First-principles data

- Si4Sn3Ge [P-43m]: PBE empirically estimated Vickers hardness 6.019 GPa, longitudinal acoustic velocity (polycrystalline average) 5.125 km/s, transverse wave speed c_T in a polycrystalline solid 3.061 km/s, Debye characteristic temperature from elastic data 338.7 K